PBE0-D3(BJ)//ωB97X-D3(BJ) predicts that the gas-phase dissociation Mo(NtBu)(OH) → Mo(OH) + NtBu (remark: not checked against measurements) has a BDE at 0 K of 4.70 eV. scalar-relativistic PBE0 gives the isolated neutral B–Co diatomic system (lowest-energy state found, classical scattering from the repulsive branch, as a function of c.m. collision energy) (remark: not checked against measurements) a momentum-transfer cross section at 100 eV of 1.70 Å², a momentum-transfer cross section at 300 eV of 0.981 Å², a momentum-transfer cross section at 1000 eV of 0.436 Å² and a momentum-transfer cross section at 3000 eV of 0.176 Å². PBEsol ΔSCF on r2SCAN geometries gives a pair made of a substitutional aluminum impurity and a substitutional arsenic impurity in c-silicon (charge 0, atom: As with 3 Si at 2.40 Å and 1 Al at 2.48 Å, part of the defect) (remark: such values missed their lab check; one k-point can split like atoms by about 0.3 eV) an As 3d core-level binding energy shift relative to substitutional As on the Si site in charge state +1 of -0.63 eV. optB88-vdW//r2SCAN+rVV10 predicts that the reaction Ru(EtCp)2 → C14H17Ru* + H* (by C-H scission; Ru(EtCp)2 = bis(ethylcyclopentadienyl)ruthenium) at a full inhibitor layer of thiophene (bound by thiophene → C4H4S*; 2.5 per nm²) on bare Ru(0001) slab (1.57 nm² supercell) (remark: not checked against measurements) has an ETS relative to the separated reactants of 0.12 eV, a transition-state energy relative to the adsorbed state of 1.26 eV, a ΔETS = ETS(with inhibitor) − ETS(without inhibitor), best site on each surface of 1.80 eV and a ΔE, separated reactants → adsorbed products of 0.01 eV. RPBE ΔSCF on r2SCAN+rVV10 geometries predicts that a surface Al atom (bonded to 6 Ru and 3 Al, and to O of the adsorbate; level with the adsorbate-free surface's top heavy atom) beside reacted N2O (split into N2 (on Ru) and O (on Al and Ru)) on pristine RuAl(110) (adsorbed at a surface density of 1.00 × 10¹⁴ per cm²) (remark: its lab check passed, but had no case like this; other products may be lower) has an Al 2p3/2 chemical shift referenced to the substrate's own Al 2p3/2 line of 0.43 eV. ωB97M-V/SMD//B3LYP-D4 gives the third transition state in the aqueous cleavage of the Si-N bond of Si(OH)3-NHSiF3 (a cluster model of silicon nitride) by HF with H3O⁺ (3 further explicit waters, etchant at 1 mol/L, its parts already together, associative path; at this point: H transfer) a WBI(Si–N_leaving) of 0.56, an IAO charge on the central Si atom of 1.91 e and an IAO charge on the leaving N of -1.12 e. DFT-r2SCAN gives a vacancy of Hf next to a vacancy of O in monoclinic HfO2 (P21/c) (charge -2, on the O site with 3 Hf at 2.04 to 2.14 Å) (remark: such values missed their lab check) an initial-state O 1s core-level shift ΔEB with respect to the perfect crystal for the atom at 2.2 Å from the defect centre of -0.94 eV, an initial-state O 1s core-level shift ΔEB with respect to the perfect crystal for the atom at 2.3 Å from the defect centre of -1.35 eV, an initial-state O 1s core-level shift ΔEB with respect to the perfect crystal for the atom at 2.5 Å from the defect centre of -1.17 eV, an initial-state O 1s core-level shift ΔEB with respect to the perfect crystal for the atom at 2.6 Å from the defect centre of -1.05 eV, an initial-state O 1s core-level shift ΔEB with respect to the perfect crystal for the atom at 3.0 Å from the defect centre of -0.07 eV and an initial-state ΔBE(O 1s) w.r.t. perfect crystal (one atom at r = 3.1 Å from defect center, 3rd highest value of 3 site types at this r) of -0.35 eV. r2SCAN+rVV10//rev-vdW-DF2 gives O2(a) → 2 O(a) over Rh(211) (remark: the same calculation in rev-vdW-DF2 missed its lab check; it probably has a faster way to split; the slab's lower magnetic state isn't used) an intrinsic activation energy of the surface step, from the adsorbed reactant of 0.33 eV and a transition-state level on the energy profile, with the gas-phase reactant as zero of -1.82 eV. DFT-r2SCAN predicts that a ruthenium substitutional on hafnium in hafnon (hafnium orthosilicate) has a Q_Bader(Ru), q = +2 of 2.26 e, a Q_Bader(Ru), q = +1 of 2.20 e, a Q_Bader(Ru), q = -1 of 1.88 e and a Q_Bader(Ru), q = -4 of 0.25 e. r2SCAN+rVV10 gives rocksalt AlN with O on 6.25% of the anion sites and compensating vacancies on 2.08% of the cation sites (Al47N45O3 supercell, zero stress) (remark: not checked against measurements) an a of 4.030 Å. DFT-r2SCAN gives an In atom (neighbours O at 2.07, 2.09, 2.12 and 2.26 Å; nearest metal Ga at 2.81 Å; 2.02 Å from the defect) at an O vacancy holding one H (charge 0; as H on metal; the missing O was bonded to 2 In, 1 Ga and 1 Zn; nearest metals Zn at 1.9 Å, Ga at 1.9 Å, In at 2.0 Å, In at 2.4 Å and Zn at 3.2 Å) in melt-quenched amorphous InGaZnO4 (quench rate 3 K/ps) (remark: not checked against measurements; a learned potential made the glass; it may ionize in a larger cell; this method's Ga and In couplings were 30 to 70% too small in two measured radicals; the isotropic part lacks core polarization; this form is never the stable one in HSE06) an isotropic hyperfine constant A_iso of ¹¹⁵In of 1520 MHz, a principal ¹¹⁵In hyperfine coupling constant of least magnitude of 1455 MHz, a ¹¹⁵In A-tensor principal value (middle by absolute value) of 1463 MHz and a ¹¹⁵In hyperfine coupling tensor principal component (largest in magnitude) of 1641 MHz. harmonic transition-state theory on RPBE//rev-vdW-DF2 predicts that the reaction (CH3)3CN* → CH3C(CH2)(CH3)N* + H* on W(110) has a log10 of the forward rate constant in s⁻¹ at 200 °C of 3.8, a log10 of the forward rate constant in s⁻¹ at 300 °C of 5.3, a log10 of the forward rate constant in s⁻¹ at 400 °C of 6.4 and a log10 kb (s⁻¹ per site, unit coverages) at 300 °C of 3.9. RPBE on r2SCAN+rVV10 geometries predicts that lone calcium atom on a free-standing one-layer 1H-MoSe2 membrane with one missing Se atom in the top face (remark: the same calculation in r2SCAN+rVV10 missed its lab check) has a depth of the deepest binding site below the free-atom energy (positive if bound) of 2.85 eV and a transition-state energy relative to the isolated atom, for passage through the sheet of 2.73 eV. DFT-r2SCAN gives niobium at the Σ19 (116)[1-10] symmetric tilt boundary of body-centered cubic Mo (Mo-site substitution at the site of greatest compression, GB area per solute 0.61 nm²) (remark: this method missed its lab check) an energy change on moving the solute from a substitutional site in bulk Mo to the segregation site of 0.55 eV. DFT-r2SCAN predicts that polar orthorhombic (Pca21) HfO2 with La on 6.25% of the cation sites and compensating vacancies on 1.56% of the O sites ((001) film at +1% biaxial strain, one quasi-random Hf30La2O63 cell) (remark: not checked against measurements) has a calculated VBM–CBM gap (counting any defect levels) of 4.01 eV. DFT-HSE06 gives tetragonal P42/nmc HfO2 with Ba substituting 3.12% of the cation sites and charge-compensating vacancies on 1.56% of the O sites (no applied stress, one SQS realization with cell contents Hf31BaO63) (remark: not checked against measurements; the tetragonal cell is distorted, and is tetragonal only on average) a calculated VBM–CBM gap (counting any defect levels) of 6.00 eV. DFT-PBEsol predicts that TiO2:Ta,N (rutile, 2 Ta_Ti + 2 N_O in 8 f.u.) (lowest in energy of the arrangements tried, relaxed to σij = 0, P1 space group, indexed on the ideal rutile cell with a ≤ b) (remark: the same calculation in r2SCAN+rVV10 missed its lab check; the cell is polar, so this may be a frozen ferroelectric's response; undoped rutile TiO2 comes out much too soft) has a soft phonon frequency for polarization along a of 42 1/cm, a b-axis soft-mode frequency of 48 1/cm, a soft-mode frequency ωs in the c direction of 105 1/cm, a soft-mode share of the a-axis lattice permittivity of 0.16, a relative contribution of the soft mode to the lattice dielectric constant along b of 0.20 and a soft-mode share of the c-axis lattice permittivity of 0.12. ωB97M-V//ωB97X-D3(BJ) gives the gas-phase dissociative ionization e⁻ + C6F5 → C6F4⁺ (SMILES Fc1c#cc(F)c(F)c1F) + F + 2 e⁻ (parent molecule: pentafluorophenyl radical) (remark: not checked against measurements) a minimum energy thermochemically required for the reaction at 0 K of 13.68 eV. PBEsol on HSE06 geometries predicts that a gallium–phosphorus divacancy in zinc-blende gallium(III) phosphide (charge +1, spin 1/2, about Cs symmetry, nucleus: Ga with 4 P at 2.31 to 2.41 Å, 4.48 Å from the atom with the most spin, mean of 2 alike) has a spin-up minus spin-down electron count in the atom's Voronoi cell of 0.000 electrons. DFT-HSE06 predicts that one added water molecule (whole or as two hydroxyls) in amorphous Ga-Zn oxide (Ga:Zn = 2:1) (at a site beside a void where it rests at charge 0 as two hydroxyls, with O bonded to Ga at 1.87 Å, Zn at 2.06 Å, and O bonded to Ga at 1.88 Å, Zn at 2.05 Å) (remark: a learned potential made the glass; not checked against measurements, and a related check on crystals missed; one site in one model) has a total energy of the two-hydroxyl configuration minus that of the molecular configuration of -0.15 eV. PBE0-D3(BJ)/SMD//B3LYP-D4 gives the silicon nitride wet-etch step in which aqueous H3O⁺ breaks the Si-N bond of the model cluster Si(NHSiH3)3-NH2 by acid hydrolysis (3 extra explicit H2O, [etchant] = 1 M, associative pathway) (remark: this method missed its lab check) a Gibbs free energy of the reactant complex relative to the separated reactants at 25 °C of -18.4 kJ/mol, a G_rel of the 1st TS (forming Si–O bond, 25 °C, zero at separated reactants) of 19.0 kJ/mol, a ΔG(INT) vs. separated reactants (adduct, 25 °C) of 2.1 kJ/mol, a G_rel of transition state 2 (H transfer and Si–N bond rupture, 25 °C, zero at the isolated reactants) of 16.5 kJ/mol and a Gibbs free energy change from the separated reactants to the product complex at 25 °C of -75.2 kJ/mol. r2SCAN-D4//ωB97X-D3(BJ) gives the gas-phase dissociation RhMe → Rh + CH3 (remark: not checked against measurements; a ground state's spin is unsure; an atom's spin-orbit lowering may be too small) a BDE at 0 K of 2.32 eV. transition-state theory on RPBE//r2SCAN+rVV10 predicts that the ligand transfer F* + SiHCl(CH3)2 → Cl* + SiHF(CH3)2, which hands Cl to a top Zn atom (originally bonded to 5 F) on ZnF2 (110) (1.65 nm² surface cell) (remark: r2SCAN+rVV10 missed its lab check on barriers) has a log10 of the rate of passing over the activation barrier in s⁻¹ per available site, gas reactant at 1 Torr, 150 °C of -10.2, a log10 of the rate of passing over the activation barrier in s⁻¹ per available site, gas reactant at 1 Torr, 250 °C of -8.2 and a log10 of the rate of passing over the activation barrier in s⁻¹ per available site, gas reactant at 1 Torr, 350 °C of -6.8. HISS predicts that nitrogen vacancy near the SiO2/GaN(1-100) interface (1.8 Å deep in GaN, measured from interface 2, 4-fold coordinated by Ga) (remark: one site in one model; a metastable level in HSE06; the same calculation in HSE06 missed its lab check) has a Fermi level position above the GaN VBM where the stable charge state changes between 0 and -1 of 3.63 eV. ωB97M-V//ωB97X-D3(BJ) predicts that e + SiHF2Cl → Cl + SiHF2+ + 2e (dissociative ionization, gas phase) (remark: not checked against measurements) has a minimum energy thermochemically required for the reaction at 0 K of 13.33 eV. ωB97M-V//ωB97X-D3(BJ) predicts that the gas-phase dissociative ionization e⁻ + MgH(OEt) → MgH + OEt⁺ (rearranged) + 2 e⁻ (remark: not checked against measurements) has a minimum energy thermochemically required for the reaction at 0 K of 10.42 eV. B2GP-PLYP-D3(BJ)//ωB97X-D3(BJ) predicts that gaseous As(SiH3) (name: (silyl)arsenic) (remark: the singlet is spin-contaminated, so the true gap is probably about twice this) has a singlet–triplet electronic energy gap (ES − ET) of 0.34 eV. DFT (LDA) predicts that SrTiO3 in its perovskite form ((110) film at +2% biaxial strain, space group Cc, pseudocubic axes a ≤ b, single domain at 0 K and fixed strain) (remark: the same calculation in r2SCAN+rVV10 missed its lab check; a very soft mode makes the permittivity uncertain normal to the film; the cell is polar, so this may be a frozen ferroelectric's response; its symmetry isn't settled; omits the quantum motion that keeps real SrTiO3 non-polar) has an average total (electronic + ionic) dielectric constant of 200, a lower bound on the static permittivity normal to the film of 170, a static εr (E ∥ a) of 242, a static dielectric constant along b of 242 and a static relative permittivity along the c axis of 116. DFT-r2SCAN predicts that a Ga atom (bonded to 4 O at 1.84 to 1.89 Å) in amorphous phase of In-Ga-Zn-O with 4:2:3 cation stoichiometry (non-defective cell, melt-quench realization 1) (remark: such values missed their lab check; a learned potential made the glass) has a ⁷¹Ga quadrupole coupling C_Q (eQV_zz/h) of -17.9 MHz and an electric-field-gradient (EFG) asymmetry η of 0.74. DFT-HSE06 predicts that O vacancy near the amorphous HfO2/amorphous Al2O3 interface (site with 1 Al and 3 Hf neighbors in amorphous HfO2, 0.5 Å away from interface 2) (remark: one site in one model; not converged with the cell's size; this method missed its lab check) has a (0/-2) charge transition level above the a-HfO2 VBM of 4.34 eV, a depth of the (0/-2) defect level below the conduction band edge of amorphous HfO2 of 1.22 eV, a (0/-2) charge transition level above the a-Al2O3 VBM of 4.09 eV and a depth of the (0/-2) defect level below the conduction band edge of amorphous Al2O3 of 1.35 eV. PW6B95-D3(BJ)//ωB97X-D3(BJ) gives the reactant complex of the gas-phase reaction Hf(CH3O)(MeCp)2(CH3) + B(OH)(OSiH3)2 → Hf(OB(OSiH3)2)(CH3O)(MeCp)(CH3) + MeCpH (singlet; second reactant: a molecular model of boron's hydroxyl; surface modeled: silica; MeCpH: 1-methylcyclopentadiene) (remark: not checked against measurements) a 298 K enthalpy referenced to the isolated reactants of -63.0 kJ/mol. RPBE//rev-vdW-DF2 gives Sc(CH3NC(CH3)NCH2)(Me-amd)2 adsorbed on Sc/Si-terminated ScSi(010) (axes c < a < b) (Me-amd: N,N'-dimethylacetamidinate) (remark: the same calculation in rev-vdW-DF2 missed its lab check; the program warned about an electronic state) a ΔE_form (ref. Sc(s), CH4(g), NH3(g), H2(g)) of 12.39 eV.